r2SCAN run on SnZrSi₂O₇ in #5 (remark: doubtful) finished: hole mass (harmonic mean over directions) = 1.957 m_e
PBEsol run on Ba₂Sr₂AsBiO in #44 finished: hole mass (harmonic mean over directions) = 0.229 m_e, shear modulus (Hill average) = 22.03 GPa, Young's modulus (Hill average) = 55.54 GPa, highest zone-centre vibration of the computed cell = 313.4 cm⁻¹, energy of mixing from Sr4AsBiO and Ba4AsBiO in the I4mm structure = 8.866 meV/atom, Poisson's ratio (Hill average) = 0.261
r2SCAN run on Na₄Ca₄AsP₃ in #215 (remark: doubtful) finished: hole mass (harmonic mean over directions) = 1.440 m_e
PBEsol run on Ba₂CdSb₂ in #36 finished: hole mass (harmonic mean over directions) = 0.227 m_e, shear modulus (Hill average) = 17.74 GPa, Young's modulus (Hill average) = 45.10 GPa, Poisson's ratio (Hill average) = 0.271, longitudinal speed of sound in a polycrystal = 3.145 km/s, transverse speed of sound in a polycrystal = 1.762 km/s